Task: estimate the r2SCAN result for an O atom (neighbours Ga at 1.87 Å (which has 5 O), In at 2.08 Å (6 O), In at 2.14 Å (5 O); 2.56 Å from the defect) at an O vacancy (charge 0; the missing O was bonded to 3 In and 1 Zn; nearest metals In at 1.7 Å, In at 2.1 Å, Zn at 2.3 Å, In at 2.4 Å and Zn at 3.3 Å) in amorphous In-Ga-Zn oxide (In:Ga:Zn = 4:1:1) (remark: not checked against measurements; a learned potential made the glass; it may ionize in a larger cell; with the core hole its sign may differ).
Answer: initial-state oxygen 1s core-electron binding energy minus its mean value in the film without defects 0.28 eV and initial-state oxygen 1s core-electron binding energy minus that of the same atom without the defect 0.29 eV

Task: estimate the r2SCAN result for an O atom (bonded to 2 Ga and 1 Zn; 3.80 Å from the defect) at interstitial H (charge +1; as a hydroxyl; nearest metals Ga at 2.4 Å, In at 2.7 Å, Ga at 2.8 Å, Zn at 2.9 Å and Ga at 2.9 Å) in low-density amorphous InGaZnO4 (5.53 g/cm³) (remark: not checked against measurements; a learned potential made the glass; without the cell's charged background, about 0.2 eV higher per unit of positive charge; with the core hole its sign may differ).
Answer: initial-state oxygen 1s core-electron binding energy minus its mean value in the film without defects -0.34 eV and initial-state oxygen 1s core-electron binding energy minus that of the same atom without the defect 0.05 eV

Q: What does r2SCAN give for an O atom (bonded to 4 In; 3.89 Å from the defect) at interstitial H (charge +1; as a hydroxyl; nearest metals Zn at 2.4 Å, Zn at 2.6 Å, In at 2.6 Å, In at 2.8 Å and In at 3.0 Å) in amorphous ternary oxide containing indium and zinc in a mole ratio of 1 to 1 (remark: not checked against measurements; a learned potential made the glass; without the cell's charged background, about 0.2 eV higher per unit of positive charge; with the core hole its sign may differ)?
A: The initial-state oxygen 1s core-electron binding energy minus its mean value in the film without defects is -0.03 eV and the initial-state oxygen 1s core-electron binding energy minus that of the same atom without the defect is 0.22 eV.

Task: estimate the r2SCAN result for an O atom (bonded to 1 Ga and 2 Zn; 2.68 Å from the defect) at an O vacancy holding one H (charge +1; as H on metal; the missing O was bonded to 1 In, 1 Ga and 1 Zn; nearest metals Ga at 1.8 Å, In at 2.1 Å, Zn at 2.5 Å, Ga at 2.8 Å and Zn at 3.4 Å) in amorphous In-Ga-Zn oxide (In:Ga:Zn = 1:2:1) (remark: not checked against measurements; a learned potential made the glass; without the cell's charged background, about 0.2 eV higher per unit of positive charge; with the core hole its sign may differ).
Answer: initial-state oxygen 1s core-electron binding energy minus its mean value in the film without defects 0.10 eV and initial-state oxygen 1s core-electron binding energy minus that of the same atom without the defect 0.32 eV